{"formula": "amorphous In-Zn oxide (In:Zn = 1:2)", "case": "O atom (bonded to 1 In and 3 Zn; 3.14 Å from the defect) at an O vacancy holding one H (charge -1; as H on metal; the missing O was bonded to 3 Zn; nearest metals Zn at 1.7 Å, Zn at 1.7 Å, Zn at 2.8 Å, Zn at 3.1 Å and In at 3.1 Å)", "xc": "DFT-r2SCAN", "remark": "not checked against measurements; a learned potential made the glass; it may ionize in a larger cell; metals trap two of the electrons, and in HSE06 such forms are almost never as stable as charge +1; includes a lasting rearrangement of the glass; without the cell's charged background, about 0.2 eV higher per unit of positive charge; with the core hole its sign may differ", "ΔEB(O 1s, initial state) with respect to the pristine-film O average [eV]": 0.06, "initial-state contribution to the O 1s binding energy shift, referenced to the same atom with no defect present [eV]": -0.13}
{"formula": "amorphous oxide of In and Zn in the atomic ratio 1:1", "case": "O atom (bonded to 3 In; 1.61 Å from the defect) at an O vacancy (charge +2; the missing O was bonded to 4 In; nearest metals In at 2.2 Å, In at 2.3 Å, In at 2.4 Å, In at 2.8 Å and Zn at 3.2 Å)", "xc": "DFT-r2SCAN", "remark": "not checked against measurements; a learned potential made the glass; without the cell's charged background, about 0.2 eV higher per unit of positive charge; with the core hole its sign may differ", "ΔEB(O 1s, initial state) with respect to the pristine-film O average [eV]": -0.16, "initial-state contribution to the O 1s binding energy shift, referenced to the same atom with no defect present [eV]": 0.31}
{"formula": "amorphous In-Ga oxide (In:Ga = 1:1)", "case": "O atom (neighbours Ga at 1.96 Å (which has 5 O), In at 2.15 Å (5 O), In at 2.21 Å (4 O), In at 2.31 Å (6 O); 2.65 Å from the defect) at an O vacancy holding one H (charge +1; as H on metal; the missing O was bonded to 2 In and 1 Ga; nearest metals Ga at 1.7 Å, In at 2.2 Å, In at 2.3 Å, In at 3.6 Å and In at 3.7 Å)", "xc": "DFT-r2SCAN", "remark": "not checked against measurements; a learned potential made the glass; without the cell's charged background, about 0.2 eV higher per unit of positive charge; with the core hole its sign may differ", "ΔEB(O 1s, initial state) with respect to the pristine-film O average [eV]": 1.21, "initial-state contribution to the O 1s binding energy shift, referenced to the same atom with no defect present [eV]": 0.65}
{"formula": "a-In–Ga–Zn–O with cation ratio In:Ga:Zn = 2:1:3", "case": "O atom (bonded to 1 In and 2 Ga; 3.34 Å from the defect) at interstitial H (charge +1; as a hydroxyl; nearest metals Ga at 2.4 Å, Zn at 2.6 Å, Zn at 2.7 Å, In at 2.7 Å and Ga at 3.0 Å)", "xc": "DFT-r2SCAN", "remark": "not checked against measurements; a learned potential made the glass; without the cell's charged background, about 0.2 eV higher per unit of positive charge; with the core hole its sign may differ", "ΔEB(O 1s, initial state) with respect to the pristine-film O average [eV]": -0.54, "initial-state contribution to the O 1s binding energy shift, referenced to the same atom with no defect present [eV]": -0.16}
{"formula": "amorphous oxide of In and Zn in the atomic ratio 2:1", "case": "O atom (bonded to 3 In and 1 Zn; 3.55 Å from the defect) at interstitial H (charge -1; as H on metal; nearest metals Zn at 1.6 Å, Zn at 2.4 Å, In at 2.7 Å, In at 3.3 Å and In at 3.4 Å)", "xc": "DFT-r2SCAN", "remark": "not checked against measurements; a learned potential made the glass; usually not the lowest form at this charge; without the cell's charged background, about 0.2 eV higher per unit of positive charge; with the core hole its sign may differ", "ΔEB(O 1s, initial state) with respect to the pristine-film O average [eV]": -0.28, "initial-state contribution to the O 1s binding energy shift, referenced to the same atom with no defect present [eV]": -0.02}
{"formula": "amorphous oxide of Ga and Zn in the atomic ratio 5:1", "case": "O atom (bonded to 3 Ga; 3.17 Å from the defect) (the higher in shift of 2 such) at an O vacancy (charge +2; the missing O was bonded to 3 Ga; nearest metals Ga at 1.9 Å, Ga at 2.8 Å, Ga at 2.9 Å, Ga at 3.1 Å and Ga at 3.6 Å)", "xc": "DFT-r2SCAN", "remark": "not checked against measurements; a learned potential made the glass; includes a lasting rearrangement of the glass; without the cell's charged background, about 0.2 eV higher per unit of positive charge; with the core hole its sign may differ", "ΔEB(O 1s, initial state) with respect to the pristine-film O average [eV]": 0.27, "initial-state contribution to the O 1s binding energy shift, referenced to the same atom with no defect present [eV]": -0.06}
{"formula": "a-In–Ga–Zn–O with cation ratio In:Ga:Zn = 1:1:4", "case": "O atom (bonded to 1 In and 2 Zn; to 2 In and 2 Zn without the defect; 2.76 Å from the defect) at interstitial H (charge +1; as a hydroxyl; nearest metals Zn at 2.4 Å, In at 2.5 Å, Zn at 2.5 Å, In at 2.6 Å and Zn at 2.7 Å)", "xc": "DFT-r2SCAN", "remark": "not checked against measurements; a learned potential made the glass; includes a lasting rearrangement of the glass; without the cell's charged background, about 0.2 eV higher per unit of positive charge; with the core hole its sign may differ", "ΔEB(O 1s, initial state) with respect to the pristine-film O average [eV]": -0.10, "initial-state contribution to the O 1s binding energy shift, referenced to the same atom with no defect present [eV]": 0.08}
{"formula": "amorphous oxide of Ga and Zn in the atomic ratio 1:2", "case": "O atom (bonded to 1 Ga and 3 Zn; 2.84 Å from the defect) at an O vacancy with one H 2.4 Å away (charge -1; as H on metal; the missing O was bonded to 1 Ga and 3 Zn; the metals nearest to the vacant site are Zn at 1.6 Å, Ga at 1.8 Å, Zn at 2.0 Å, Zn at 2.5 Å and Zn at 3.5 Å)", "xc": "DFT-r2SCAN", "remark": "not checked against measurements; a learned potential made the glass; metals trap two of the electrons, and in HSE06 such forms are almost never as stable as charge +1; without the cell's charged background, about 0.2 eV higher per unit of positive charge; with the core hole its sign may differ", "ΔEB(O 1s, initial state) with respect to the pristine-film O average [eV]": 0.27, "initial-state contribution to the O 1s binding energy shift, referenced to the same atom with no defect present [eV]": -0.24}
{"formula": "amorphous In-Ga oxide (In:Ga = 1:2)", "case": "O atom (bonded to 2 In and 1 Ga; 2.56 Å from the defect) at interstitial H (charge +1; as a hydroxyl; nearest metals Ga at 2.4 Å, In at 2.6 Å, In at 2.7 Å, In at 3.0 Å and Ga at 3.1 Å)", "xc": "DFT-r2SCAN", "remark": "not checked against measurements; a learned potential made the glass; without the cell's charged background, about 0.2 eV higher per unit of positive charge; with the core hole its sign may differ", "ΔEB(O 1s, initial state) with respect to the pristine-film O average [eV]": -0.15, "initial-state contribution to the O 1s binding energy shift, referenced to the same atom with no defect present [eV]": 0.36}
{"formula": "amorphous oxide of Ga and Zn in the atomic ratio 2:1", "case": "O atom (bonded to 2 Ga and 1 Zn; 2.95 Å from the defect) at an O vacancy (charge +2; the missing O was bonded to 3 Ga; nearest metals Ga at 2.3 Å, Ga at 2.4 Å, Ga at 2.7 Å, Zn at 2.9 Å and Ga at 3.1 Å)", "xc": "DFT-r2SCAN", "remark": "not checked against measurements; a learned potential made the glass; includes a lasting rearrangement of the glass; without the cell's charged background, about 0.2 eV higher per unit of positive charge; with the core hole its sign may differ", "ΔEB(O 1s, initial state) with respect to the pristine-film O average [eV]": 0.01, "initial-state contribution to the O 1s binding energy shift, referenced to the same atom with no defect present [eV]": 0.31}
{"formula": "amorphous oxide of In and Zn in the atomic ratio 5:1", "case": "O atom (bonded to 3 In and 1 Zn; 3.11 Å from the defect) at an O vacancy holding two H (charge +2; as one H on metal and a hydroxyl; the missing O was bonded to 3 In; nearest metals In at 1.9 Å, In at 2.2 Å, In at 2.7 Å, In at 3.1 Å and In at 3.3 Å)", "xc": "DFT-r2SCAN", "remark": "not checked against measurements; a learned potential made the glass; without the cell's charged background, about 0.2 eV higher per unit of positive charge; with the core hole its sign may differ", "ΔEB(O 1s, initial state) with respect to the pristine-film O average [eV]": 0.33, "initial-state contribution to the O 1s binding energy shift, referenced to the same atom with no defect present [eV]": 0.48}
{"formula": "amorphous Ga2O3 (a-Ga2O3)", "case": "O atom (bonded to 3 Ga; 3.48 Å from the defect) at interstitial H (charge -1; as a hydroxyl; nearest metals Ga at 2.5 Å, Ga at 2.5 Å, Ga at 2.8 Å, Ga at 2.9 Å and Ga at 3.1 Å)", "xc": "DFT-r2SCAN", "remark": "not checked against measurements; a learned potential made the glass; metals trap two of the electrons; without the cell's charged background, about 0.2 eV higher per unit of positive charge; with the core hole its sign may differ", "ΔEB(O 1s, initial state) with respect to the pristine-film O average [eV]": -0.86, "initial-state contribution to the O 1s binding energy shift, referenced to the same atom with no defect present [eV]": -0.12}
{"formula": "a-In–Ga–Zn–O with cation ratio In:Ga:Zn = 4:1:1", "case": "O atom (bonded to 2 In and 1 Zn; 3.91 Å from the defect) at interstitial H (charge +1; as a hydroxyl; nearest metals In at 2.5 Å, Zn at 2.5 Å, In at 2.6 Å, In at 2.8 Å and In at 3.0 Å)", "xc": "DFT-r2SCAN", "remark": "not checked against measurements; a learned potential made the glass; without the cell's charged background, about 0.2 eV higher per unit of positive charge; with the core hole its sign may differ", "ΔEB(O 1s, initial state) with respect to the pristine-film O average [eV]": -0.16, "initial-state contribution to the O 1s binding energy shift, referenced to the same atom with no defect present [eV]": 0.17}
{"formula": "a-In–Ga–Zn–O with cation ratio In:Ga:Zn = 1:4:1", "case": "O atom (bonded to 1 In and 2 Ga; to 1 In, 1 Ga and 1 Zn without the defect; 1.41 Å from the defect) at interstitial H (charge -1; as a hydroxyl; nearest metals Ga at 2.3 Å, Ga at 2.5 Å, Ga at 2.5 Å, Ga at 2.9 Å and In at 3.3 Å)", "xc": "DFT-r2SCAN", "remark": "not checked against measurements; a learned potential made the glass; metals trap two of the electrons, and in HSE06 such forms are almost never as stable as charge +1; includes a lasting rearrangement of the glass; without the cell's charged background, about 0.2 eV higher per unit of positive charge; with the core hole its sign may differ", "ΔEB(O 1s, initial state) with respect to the pristine-film O average [eV]": -0.49, "initial-state contribution to the O 1s binding energy shift, referenced to the same atom with no defect present [eV]": -0.06}
{"formula": "amorphous oxide of In and Ga in the atomic ratio 2:1", "case": "O atom (of a hydroxyl; neighbours In at 2.09 Å (which has 5 O), In at 2.14 Å (6 O), In at 2.55 Å (6 O); H at 0.992 Å; 0.99 Å from the defect) at interstitial H (charge +1; as a hydroxyl; nearest metals In at 2.5 Å, In at 2.5 Å, In at 2.8 Å, In at 3.0 Å and In at 3.1 Å)", "xc": "DFT-r2SCAN", "remark": "not checked against measurements; a learned potential made the glass; without the cell's charged background, about 0.2 eV higher per unit of positive charge; with the core hole its sign may differ", "ΔEB(O 1s, initial state) with respect to the pristine-film O average [eV]": 0.90, "initial-state contribution to the O 1s binding energy shift, referenced to the same atom with no defect present [eV]": 1.54}
{"formula": "amorphous In2O3 (a-In2O3)", "case": "O atom (bonded to 4 In; 3.40 Å from the defect) at an O vacancy (charge +2; the missing O was bonded to 4 In; nearest metals In at 2.4 Å, In at 2.4 Å, In at 2.4 Å, In at 2.5 Å and In at 3.1 Å)", "xc": "DFT-r2SCAN", "remark": "not checked against measurements; a learned potential made the glass; without the cell's charged background, about 0.2 eV higher per unit of positive charge; with the core hole its sign may differ", "ΔEB(O 1s, initial state) with respect to the pristine-film O average [eV]": 0.41, "initial-state contribution to the O 1s binding energy shift, referenced to the same atom with no defect present [eV]": 0.08}